First-principles data

When CHCHC(CHC)CHC(a) → CCHC(CHC)CHC(a) + H(a) on the Co(0001) facet is calculated with r²SCAN+rVV10//rev-vdW-DF2 (remark: the same calculation in rev-vdW-DF2 missed its lab check; its magnetic state may differ from rev-vdW-DF2's), the transition-state energy relative to the adsorbed reactant is 0.75 eV.
When cyclo[C(C)CCHCHCHCH](ads) → CCHCHCHCHCC(ads) on Mo(110) is calculated with RPBE//rev-vdW-DF2, the transition-state energy relative to the adsorbed reactant is 0.92 eV.
We ran RPBE//rev-vdW-DF2 on the reaction CH3NCH* → CH3NC* + H* on Ni-terminated δ-Ni2Si(100) (axes b < a < c) and found that its transition-state energy relative to the adsorbed reactant is 1.12 eV.
When the reaction AlH2* → AlH* + H* on Al-terminated θ-CuAl2(001) is calculated with rev-vdW-DF2 (remark: this method missed its lab check; the saddle is mainly another motion than the bond's breaking), the transition-state energy relative to the adsorbed reactant is 0.48 eV.